Simulation summary

We ran HSEsol on a (110) film of TiCo2Si (about 8 Å thick, with Rh for the outermost Co) (remark: doubtful) and found that its electronic DOS in a window of about ±0.2 eV centered on the Fermi energy is 0.265 states/eV per atom and its largest atomic spin magnetic moment is 1.514 Bohr magnetons.
When a neutral yttrium-site vacancy (V_Y) (3-fold site) in Y₃N₂ (R3̄m) (35-atom supercell) is calculated with r2SCAN, the electronic DOS in a window of about ±0.4 eV centered on the Fermi energy is 0.532 states/eV per atom.
We ran r2SCAN+rVV10 on an iridium atom occupying a zinc lattice site (Ir_Zn) in zinc-blende ZnTe (substituted fraction x = 1/16) and found that its net spin magnetic moment per cell is 3 Bohr magnetons and its largest atomic spin magnetic moment is 1.413 Bohr magnetons.
We ran mBEEF on a bismuth atom occupying a titanium lattice site (Bi_Ti) (site 2 of 5) in Ti₅V₃Al₂N₆ (P3m1) (dopant: Bi, 20%) and found that its electronic DOS in a window of about ±0.4 eV centered on the Fermi energy is 0.416 states/eV per atom.
When a bismuth atom occupying a tellurium lattice site (Bi_Te) in Cd₂Zn₂Se₃Te (C2) (substituted fraction x = 1/4) is calculated with HSE06 (remark: doubtful), the theoretical largest spacing between adjacent energy levels near the Fermi level is 0.614 eV and the net spin magnetic moment per cell is 1 Bohr magnetons.
When beta-lead(IV) oxide(100) (P4₂/mnm) (10.0 Å thick film) is calculated with HSE06, the theoretical energy band gap is 1.2 eV. Experiment gives bulk PbO2 (β, P42/mnm) an optical gap of 1.7 eV.
We ran HSE06 on Hf₂MnIr(110) (P4/mmm) (11.2 Å thick film) (remark: doubtful: it includes the strain energy of another functional's geometry) and found that its γ_surf is 1.5 J/m^2.
When a neutral Ta-on-W antisite (site 1 of 4) in Ta2W4Mo (Cm) (28-atom cell) is calculated with PBEsol, the electronic DOS in a window of about ±0.4 eV centered on the Fermi energy is 0.467 states/eV per atom.
When neutral antisite germanium on the tungsten sublattice (Ge_W) (next to 3 Ge and 7 Si) in W₃GeSi₅ (Fmm2) (27-atom host supercell, chemical potentials taken from the elemental phases) is calculated with r2SCAN, the formation energy is 5.3 eV.
When a neutral oxygen-site vacancy (V_O) (site 2 of 2) in Mg₂ScTaO₆ (R3) (40-atom host supercell, chemical potentials taken from the elemental phases) is calculated with PBEsol, the formation energy is 6.5 eV.
We ran HSE06 on RhPtGe₂(100) (Pmn2₁) (9.1 Å thick film) (remark: doubtful: it includes the strain energy of another functional's geometry) and found that its γ_surf is 1.7 J/m^2.
When Mn₃Ga₄(0001) (R3̄m) (6.5 Å thick film) is calculated with PBEsol, the net magnetic moment μ is 1.1 μB per atom.